Simulation summary

PET-OMat-S (machine-learned potential) run on tetragonal Fe3Pt2Ni in #123, (101) slab, 10.3 Å thick finished: surface energy = 2.3 J/m²
r2SCAN+SOC run on Fe2P-type Pt2Ge finished: calculated band gap = 0.0 eV
hybrid DFT (HSE06) run on orthorhombic MnNiGe in Pnma, (010) surface, 5.4 Å film finished: magnetic moment = 1.4 μB per atom
hybrid DFT (HSE06) run on Sc3RhCu2 in P-3m1, (10-10) surface, 11.8 Å film finished: work function = 3.3 eV
DFT (PBEsol) run on orthorhombic Au8Cu7Mo in #69, near configuration (remark: doubtful) finished: interaction energy of the pair (negative for attraction) = -1.462 eV
hybrid DFT (HSE06) run on hexagonal VGe2 in #180, (11-20) slab, 4.0 Å thick finished: work function = 4.5 eV
r2SCAN+SOC run on rhombohedral SnGe9Si6 in #160, neutral Si vacancy (site 1 of 6), 48-atom cell, μ_i = μ_i(pure element) (remark: doubtful: it includes the strain energy of another functional's geometry) finished: formation energy = 2.9 eV
HISS run on rhombohedral NaDySe2 in #166 (remark: doubtful: the run may have ended in a false, metastable or unconverged electronic or spin state) finished: calculated band gap = 0.0 eV
hybrid DFT (HSE06) run on trigonal GaAl2PSb2 in #156, In on the Al site (next to 4 Sb), 1-in-18 replacement (remark: doubtful: it includes the strain energy of another functional's geometry) finished: substitution energy = 0.4 eV
r2SCAN+rVV10 run on Ni2Ge3O8 in C2/m finished: electron effective mass = 1.43 electron masses
DFT (r2SCAN) run on orthorhombic Mn3Pt4Ni4 in #71 finished: density of states within about 0.4 eV of the Fermi level = 0.765 states/eV per atom, spin polarisation near the Fermi level = -31.04 %, largest spin moment on one atom = 3.991 μB
DFT (r2SCAN) run on triclinic La6GeAs3S2 in #2, neutral Ge self-interstitial, 36-atom cell, μ_i = μ_i(pure element) finished: formation energy = 1.6 eV